* SiSb [P63/mmc]: PBEsol mass per unit volume 4.750 g/cm^3, average nearest-neighbor distance 2.705 Å, a 4.686 Å, c lattice constant 5.511 Å, minimum pair distance r_min around Si sites 2.705 Å
* Sc4InBN6 [P3m1]: r2SCAN+rVV10 enthalpy of formation -1.26 eV atom⁻¹
* Ga2B2N3As [Pmm2, orthorhombic], pressure: 4 GPa: r2SCAN+rVV10 calculated lowest direct band-gap energy E_dir 0.761 eV
* intermetallic Co10NiPd [P3m1, trigonal]: PET-OMat-S (machine-learned potential) G_VRH 89.63 GPa, Young's modulus (Voigt–Reuss–Hill average) 226.7 GPa, elastic stiffness constant C11 297.4 GPa, elastic stiffness constant C12 113.4 GPa, elastic stiffness constant C13 77.18 GPa, elastic stiffness constant C33 316.9 GPa